Computed values

| Compound | Symmetry | Case | Functional | Remark | Result |
|---|---|---|---|---|---|
| hydroxylated α-Al2O3(1-102) surface with 4.1 terminal and 4.1 bridging OH groups per nm² | - | surface O atom (bonded to 3 Al, and to Al of the adsorbate; 1.2 Å below the adsorbate-free surface's top heavy atom) beside reacted AlMe3 (split into C2H6Al (on Al and O) and CH3 (on Al)), θ = 0.82 nm⁻² | HSE06 ΔSCF on r2SCAN+rVV10 geometries | its lab check passed, but had no case like this; other products may be lower | core-level O 1s binding energy (from the vacuum level of the adsorbate-free surface, calibrated to one measured line) 536.07 eV; core-level O 1s binding-energy shift (relative to the substrate's own line) 0.31 eV |
| glassy GeSe | - | reaction Ge-Ge + HF → Ge-F + H-Ge of one molecule with one Ge-Ge bond, one 2.59 Å bond screened for low saddle-point energy, nearest neighbours 2 Se plus 1 Ge for the attacked Ge and 3 Se plus 1 Ge for the leaving Ge, whose remaining bonds lie 107°, 116° and 122° from this one | PBE0-D3(BJ) on r2SCAN+rVV10 geometries | not checked against measurements; a learned potential made the glass | energy of the molecule beside the bond before it reacts (relative to the free gas and the empty glass) -0.06 eV |
| gallium monophosphide | - | Si-on-Ga substitution neighboring a N-on-P substitution, charge 0, spin 1/2, about Cs symmetry, nucleus: P with 4 Ga at 2.36 to 2.38 Å, 6.13 Å from the atom with the most spin, mean of 2 alike | PBEsol on HSE06 geometries | probably depends on the cell's size | net spin on the atom (in its Voronoi cell) 0.014 electrons |
| moly disilicide | I4/mmm, No. 139 | Os-on-Mo substitution | r2SCAN | - | Bader charge of Os -1.14 e; magnetic moment of Os 0 μB; relaxation volume -2.3 Å³; shortest Os-Si distance 2.63 Å; shortest Os-Mo distance 3.17 Å |
| amine-functionalized monoclinic HfO2(001) bearing 3.8 bridging NH2 and 3.8 bridging OH groups per square nanometer | - | surface O atom (bonded to N and 2 Hf; 0.2 Å below the adsorbate-free surface's top heavy atom) beside reacted XeF2 (split into Xe (with no bond to the surface) and 2 × F (on Hf)), θ = 0.95 nm⁻² | r2SCAN on r2SCAN+rVV10 geometries | the surface is metastable, as it has a lower form; other products may be lower | Bader charge of O (ground state) -0.83 e; Bader charge of O (with the core hole, counting its charge) -0.47 e |
| a-In–Ga–Zn–O with cation ratio In:Ga:Zn = 2:3:1 | - | O atom (neighbours Ga at 1.82 Å (which has 4 O), In at 2.10 Å (6 O), In at 2.17 Å (3 O); 2.78 Å from the defect) at an O vacancy with one H 3.0 Å away (charge 0; as H on metal; the missing O was bonded to 2 Ga and 1 Zn; the metals nearest to the vacant site are Zn at 2.1 Å, In at 2.1 Å, In at 2.5 Å, Ga at 3.2 Å and Ga at 3.6 Å) | LAK on r2SCAN geometries | a learned potential made the glass; this form is never the stable one in HSE06 | net s spin on the atom (in its PAW sphere) 0.007 electrons; net p spin on the atom (in its PAW sphere) 0.054 electrons |
| α-quartz silicon(IV) oxide | P3221, No. 154 | interstitial K neighboring a C-on-O substitution, charge 0, spin 1/2, about C1 symmetry, nucleus: O with 2 Si at 1.61 to 1.62 Å, 2.78 Å from the atom with the most spin | HSE06 | - | isotropic ¹⁷O hyperfine coupling a -3.90 MHz; axial ¹⁷O hyperfine coupling b (A∥ = a + 2b) -5.17 MHz; quadrupole coupling eQVzz/h of ¹⁷O -5.19 MHz; field-gradient asymmetry η 0.27; net spin on the atom (in its Voronoi cell) 0.029 electrons; net s spin on the atom (in its PAW sphere) 0.001 electrons |
| clean copper (100) surface | - | ordered monolayer of the alcohol C18H38O (R-OH → RO* + ½ H2, R = octadecyl), 1-molecule cell, 3.94 molecules/nm² | BEEF-vdW on rev-vdW-DF2 geometries | this kind of calculation missed its lab check; such changes were mostly too negative | change in work function on coating -0.51 eV |